First-principles data

[rev-vdW-DF2] (101)-oriented alpha-cristobalite SiO2 with 4.9 Q3 Si-OH surface sites per nm², band of the Si-O stretch of OH bonded to Si (mixed with the bend of OH bonded to Si; motion of the slab's own bonds; the higher in wavenumber of 2 such; one mode per cell) at the reacting site before the step Zr-O-H* + Hf(NMe2)4 → Zr-O-Hf(NMe2)3* + HNMe2 (earlier: ZrCl4 binds at O-H and loses Cl as HCl, then H2O replaces the grafted group's Cl with OH, releasing HCl (three times)), cell area 1.6 nm² (remark: not checked against measurements): infrared intensity (per cell, field normal to the surface) = 63 km/mol
[rev-vdW-DF2] otherwise H-covered Si(110), band of the antisymmetric C-H stretch of CH3 bonded to Si (2 modes per cell) at the reacting site after the step Ga(CH3)3(g) → Ga(CH3)2* + CH3* (at two bonded surface atoms (bare Si and bare Si)), 1.3 nm² cell (remark: not checked against measurements; the product may have lower forms): infrared intensity (per cell, field normal to the surface) = 0.1 km/mol